glassy InGaZnO4, O atom (bonded to 2 In, 1 Ga and 1 Zn at 1.91 to 2.44 Å), pristine structure from quench run 7 by r2SCAN with semicore states (remark: such values missed their lab check; a learned potential made the glass) -> oxygen-17 quadrupolar coupling C_Q -3.54 MHz